Simulation summary

DFT (r2SCAN) predicts that an O atom (neighbours Ga at 1.88 Å (which has 4 O), Ga at 1.89 Å (4 O), In at 2.17 Å (5 O); H at 2.22 Å; 2.22 Å from the defect) at interstitial H (charge 0; as H on metal; nearest metals Zn at 1.8 Å, Ga at 2.1 Å, Ga at 2.4 Å, Ga at 2.6 Å and Ga at 3.3 Å) in a-InGaZnO4 obtained at a quenching rate of 3 K ps⁻¹ (remark: a learned potential made the glass; the structure isn't a minimum in HSE06; this form is never the stable one in HSE06) has an oxygen-17 isotropic hyperfine coupling (HFC) of -37.2 MHz, a principal ¹⁷O HFCC (smallest in magnitude) of -23.4 MHz, a ¹⁷O hyperfine tensor eigenvalue of second-largest magnitude of -23.6 MHz and a principal value of A(¹⁷O) with the largest magnitude of -64.5 MHz.
LAK on r2SCAN geometries predicts that an O atom (neighbours Ga at 1.91 Å (which has 3 O), Zn at 1.94 Å (4 O), Zn at 1.99 Å (4 O), In at 2.31 Å (6 O); 2.91 Å from the defect) at an O vacancy (charge +1; the missing O was bonded to 2 In and 1 Ga; nearest metals Ga at 1.9 Å, In at 2.2 Å, In at 2.3 Å, Zn at 2.9 Å and In at 3.7 Å) in amorphous phase of In-Ga-Zn-O with 1:2:1 cation stoichiometry (remark: not checked against measurements; a learned potential made the glass; this form is never the stable one in HSE06) has an oxygen-17 isotropic hyperfine coupling (HFC) of -53.2 MHz, a principal ¹⁷O HFCC (smallest in magnitude) of -42.3 MHz, a ¹⁷O hyperfine tensor eigenvalue of second-largest magnitude of -42.8 MHz and a principal value of A(¹⁷O) with the largest magnitude of -74.5 MHz.